First-principles data

[RPBE//rev-vdW-DF2] cyclo[CCHCHCHCHCH]* on Si-terminated Mo₅Si₃(110) (remark: the same calculation in rev-vdW-DF2 missed its lab check): formation energy relative to CH₄(g) and H₂(g) = 7.68 eV
[DFT (r2SCAN)] •N≡Ga3 dangling bond with an added F, near the interface of Al₂O₃ on GaN(0001), N-face GaN(0001̄)/Al₂O₃, interface no. 2, 1.3 Å on the GaN side (remark: one site in one model; a lower structure may be missing; the passivant doesn't stay bonded at the defect; the defect moves or rebonds away from this site; its depth differs with its charge; the same calculation in HSE06 missed its lab check): (-1/-2) charge transition level above the VBM of GaN = 1.44 eV